GeSb₂Te₄ (space group R3̄m, rhombohedral), +1% biaxial strain in the (0001) plane; DFT-PBE (remark: doubtful); density of states within about 0.2 eV of the Fermi level: 0.353 states/eV per atom
FeHS₂ (space group Cmcm, orthorhombic); DFT-r2SCAN (remark: doubtful); density of states within about 0.2 eV of the Fermi level: 0.734 states/eV per atom